Calculated properties

- amorphous HfO2 with 6.7 OH per nm², reaction O-H* + Y(MeCp)3 → O-Y(MeCp)2* + MeCpH (Y(MeCp)3 = tris(methylcyclopentadienyl)yttrium), 1.19 nm² cell: HSE06-D3(BJ)//r2SCAN+rVV10 (remark: r2SCAN+rVV10 missed its lab check on barriers; a lower path may exist; one patch of a glass that a learned potential made) transition-state energy relative to the separated reactants -1.04 eV